Calculations on In$_{4}$Ga$_{3}$AlN$_{8}$ (P$\bar{4}$) with PBE yield a volume of 13.6 Å³/atom. Calculations on InGa3TeSe3 (P3m1) (+2% uniaxial strain along [11-20]) with PET-OMat-S+D3(BJ) (machine-learned potential) yield a volume of 27.3 Å³/atom.